Computed values

compound, symmetry, method, remark, formation energy [eV/atom]
2H-GaCuO2, P63/mmc, r2SCAN+D3(BJ)-ATM, -, -1.5
MnFe2Pt3Ni6, Pmm2, PBEsol, -, -0.2
monoclinic AlInN2, Cm, revPBE+D3(BJ), doubtful: it includes the strain energy of another functional's geometry, -0.7
monoclinic Sn3GeO8, P2/m, rSCAN, doubtful: it includes the strain energy of another functional's geometry, -1.9
wolframite-type ScTaO4, P2/c, PBEsol, doubtful: it includes the strain energy of another functional's geometry, -3.3
triclinic BaSrCd2As4O14, P1, PBEsol, -, -1.7
rhombohedral Cs6OCl4, R-3c, PBEsol, -, -1.8
monoclinic HfGe5N4O6, Cm, PBEsol, -, -1.1
cubic Li2RhGa, F-43m, PET-OMat-S (machine-learned potential), -, -0.5
trigonal GeSnSi2O8, P3, PBE+D3, doubtful: it includes the strain energy of another functional's geometry, -2.1
trigonal CdHg5S5Se, P3m1, MACE-MPA-0 (machine-learned potential), -, -0.2
HfZr3NbC3N2, Imm2, PBEsol, -, -1.3